First-principles data

Compound & Case & Functional & Remark & Result \\
\hline
aqueous cleavage of the Si-O bond of Si(OH)2-O in the ring Si(OH)2O(SiH2O)4 (a cluster model of SiO2) by water & in neat water with 3 additional explicit waters, associative route & r²SCAN-D4/SMD//B3LYP-D4 & this method missed its lab check; the change with temperature is unreliable & log10(k$_{Eyring}$/s⁻¹) per bond at 80 °C in pure water 1.0; log10(k$_{Eyring}$/s⁻¹) per bond at 160 °C in pure water 1.3 \\
HF-mediated Si–N bond breaking with H$_3$O⁺ participation in the Si(OH)$_2$F-NHSiH$_3$ cluster model of SiN_x in aqueous media & explicit solvation by 3 extra waters, 1 molar etchant in preassociated form, associative channel & LC-ωPBE-D3(BJ)/SMD//B3LYP-D4 & this method missed its lab check; the change with temperature is unreliable; ωB97M-V's Si-N barriers are far below those from measured etch rates & lg(k/s⁻¹) per bond from Eyring theory at 80 °C and c(preassociated etchant) = 1 mol/L 5.2 \\
Sn-O bond scission by aqueous HF$_2$⁻ in Sn(OH)$_3$-OSi(OH)$_3$ (a model cluster for Sn silicate) & 3 additional explicit water molecules, 1 M etchant, pathway in which the metal first binds the incoming group & ωB97M-V/C-PCM//B3LYP-D4 & this method missed its lab check; the change with temperature is unreliable; the metal has fewer neighbors than in many solids, so may react far more easily than its film; the metal may hold too few waters; ωB97M-V's barriers on metals are below measured ones; forms with a further bridge, which can be much lower, were left out & log10 of the per-bond transition state theory rate in s⁻¹ at 80 °C in 1 M etchant 4.7 \\
oxidation of the Si-Si bond in the silicon cluster model SiH(SiH$_3$)F-SiH$_3$ by H$_2$O$_2$ in aqueous solution & stepwise oxidation mechanism, 3 additional explicit waters, etchant concentration 1 mol/L & PBE0-D3(BJ)/SMD//B3LYP-D4 & this method missed its lab check; the change with temperature is unreliable & log10 of the per-bond transition state theory rate in s⁻¹ at 80 °C in 1 M etchant 1.9 \\
F⁻-mediated hydrolysis of the Si–O linkage in the SiO$_2$ model compound SiF$_3$-OSiH$_3$ under aqueous conditions & associative attack at 1 molar etchant, with 3 more water molecules included explicitly & PBE0-D3(BJ)/SMD//B3LYP-D4 & this method missed its lab check; the change with temperature is unreliable & log10 of the per-bond transition state theory rate in s⁻¹ at 80 °C in 1 M etchant 4.3 \\
wet-etch step in which aqueous F⁻ breaks the Ge-Si bond of the SiGe cluster model Ge(SiH$_3$)(OH)$_2$-SiH$_3$ & associative attack at 1 molar etchant, with 4 more water molecules included explicitly & ωB97M-V/C-PCM//B3LYP-D4 & this method missed its lab check; the change with temperature is unreliable; ωB97M-V's barriers for Ge and SiGe are far above those from measured etch rates & log10 of the per-bond transition state theory rate in s⁻¹ at 80 °C in 1 M etchant -6.6 \\
Si–N bond rupture upon H$_3$PO$_4$ attack on the silicon nitride model compound Si(OH)$_3$-N(SiH$_3$)$_2$ in aqueous media & associative attack at 1 molar etchant, with 3 more water molecules included explicitly & LC-ωPBE-D3(BJ)/SMD//B3LYP-D4 & this method missed its lab check; the change with temperature is unreliable; ωB97M-V's Si-N barriers are far below those from measured etch rates & log10 of the per-bond transition state theory rate in s⁻¹ at 80 °C in 1 M etchant -0.2; log10 of the per-bond transition state theory rate in s⁻¹ at 160 °C in 1 M etchant 0.0 \\
Ge-Ge cleavage step of SiGe etching by aqueous HF (modeled with the GeH(GeH$_3$)(SiH$_3$)-GeH$_3$ cluster) & reactants plus 3 explicit H2O, etchant conc. 1 M, direct non-adduct route & r²SCAN-D4/SMD//B3LYP-D4 & this method missed its lab check; the change with temperature is unreliable; ωB97M-V's barriers for Ge and SiGe are far above those from measured etch rates & log10 of the per-bond transition state theory rate in s⁻¹ at 80 °C in 1 M etchant -12.5 \\
aqueous cleavage of the Si-N bond of Si(NH2)3-NHSiH3 (a cluster model of silicon nitride) by NH2OH (by its O) & associative attack at 1 molar etchant, with 3 more water molecules included explicitly & PBE0-D3(BJ)/SMD//B3LYP-D4 & this method missed its lab check; the change with temperature is unreliable; ωB97M-V's Si-N barriers are far below those from measured etch rates & log10 of the per-bond transition state theory rate in s⁻¹ at 80 °C in 1 M etchant 1.9 \\
the aqueous oxidation of the Si-H bond of Si-H at a corner of a ten-atom cage cut from silicon and capped with H, as on a (111) face (a cluster model of silicon) by H2O2 & 3 further explicit waters, etchant at 1 mol/L, multistep oxidation & PBE0-D3(BJ)/SMD//B3LYP-D4 & this method missed its lab check; the change with temperature is unreliable & log10 of the per-bond transition state theory rate in s⁻¹ at 80 °C in 1 M etchant -8.3 \\
HF-mediated Si–N bond breaking with H$_3$O⁺ participation in the Si(NH$_2$)(OH)$_2$-NHSiH$_3$ cluster model of SiN_x in aqueous media & explicit solvation by 3 extra waters, 1 molar etchant in preassociated form, associative channel & LC-ωPBE-D3(BJ)/SMD//B3LYP-D4 & this method missed its lab check; the change with temperature is unreliable; probably overstates the barrier, as another protonated group would leave first; rough, as its top isn't a saddle; ωB97M-V's Si-N barriers are far below those from measured etch rates & lg(k/s⁻¹) per bond from Eyring theory at 80 °C and c(preassociated etchant) = 1 mol/L 9.1 \\
the aqueous cleavage of the Nb-O bond of NbO(OH)2-ONbO(OH)2 (a cluster model of Nb2O5) by acid hydrolysis with H3O⁺ & 3 further explicit waters, etchant at 1 mol/L, hydrolysis & LC-ωPBE-D3(BJ)/SMD//B3LYP-D4 & this method missed its lab check; the change with temperature is unreliable; rough, as its top isn't a saddle; the metal has fewer neighbors than in many solids, so may react far more easily than its film; the metal may hold too few waters; ωB97M-V's barriers on metals are below measured ones; forms with a further bridge, which can be much lower, were left out & log10 of the per-bond transition state theory rate in s⁻¹ at 80 °C in 1 M etchant 5.3; log10 of the per-bond transition state theory rate in s⁻¹ at 160 °C in 1 M etchant 4.7 \\
Si–O bond-breaking reaction in aqueous OH⁻ etching of SiGe oxide, modeled by the SiF$_3$-OGe(OH)$_3$ cluster & associative attack at 1 molar etchant, with 3 more water molecules included explicitly & r²SCAN-D4/SMD//B3LYP-D4 & this method missed its lab check; the change with temperature is unreliable & log10 of the per-bond transition state theory rate in s⁻¹ at 80 °C in 1 M etchant 3.3 \\
breaking of the Si-C bond in a cluster model of SiC or SiCO, Si(OH)$_3$-CH$_2$SiH$_3$, by H2O in the aqueous phase & in neat water with 3 additional explicit waters, associative route & r²SCAN-D4/SMD//B3LYP-D4 & this method missed its lab check; the change with temperature is unreliable & log10(k$_{Eyring}$/s⁻¹) per bond at 80 °C in pure water -13.3; log10(k$_{Eyring}$/s⁻¹) per bond at 160 °C in pure water -10.1 \\
the aqueous cleavage of the Ge-H bond of GeH(GeH3)2-H (a cluster model of germanium) by HF & 1 further explicit water, etchant at 1 mol/L, direct path with no adduct & r²SCAN-D4/SMD//B3LYP-D4 & this method missed its lab check; the change with temperature is unreliable; ωB97M-V's barriers for Ge and SiGe are far above those from measured etch rates & log10 of the per-bond transition state theory rate in s⁻¹ at 80 °C in 1 M etchant -11.8 \\
the aqueous cleavage of the Zr-O bond of Zr(OH)3-OSi(OH)3 (a cluster model of a silicate of Zr) by H2O2 (keeping its O-O bond) & 3 further explicit waters, etchant at 1 mol/L, a path on which the metal first binds the new group & PBE0-D3(BJ)/SMD//B3LYP-D4 & this method missed its lab check; the change with temperature is unreliable; the metal has fewer neighbors than in many solids, so may react far more easily than its film; the metal may hold too few waters; ωB97M-V's barriers on metals are below measured ones; forms with a further bridge, which can be much lower, were left out & log10 of the per-bond transition state theory rate in s⁻¹ at 80 °C in 1 M etchant 7.1 \\